DFT results

At the PBEsol on r2SCAN geometries level, Au on N's site in Ta4N3 (I4/mmm) (vacancy-ordered rock-salt structure, the lowest of the inequivalent sites) (remark: not checked against measurements) shows a solution energy of Au relative to bulk Au and N2 of 8.47 eV. According to r2SCAN+rVV10, a Si dangling bond (backed by two Si and one O) near the interface of HfO2 on Si(001) (0.4 Å into the Si from interface 1, the upper (001) face of Si against HfO2, total charge 0, reaction: Si-H + H2O → Si-OH + H2) (remark: one path at one site in one model; more than one step, with one saddle converged; the reactants have a lower arrangement; the start differs between HSE06 and r2SCAN; not checked against measurements) has a forward activation energy of 0.97 eV. According to RPBE//rev-vdW-DF2, CH3O adsorbed on Rh(211) precovered with 1.7 (EtCp) per nm² (1.78 nm² cell) (remark: the same calculation in rev-vdW-DF2 missed its lab check on clean surfaces) has an E_form (ref. CH4(g), H2O(g), H2(g)) of 1.18 eV. At the r2SCAN+rVV10 level, zincblende ZnO with 4.17% of the anion sites occupied by Se (fully relaxed Zn48O46Se2 supercell) (remark: the same calculation in HSE06 missed its lab check) shows a computed band gap (counting any defect levels) of 1.01 eV.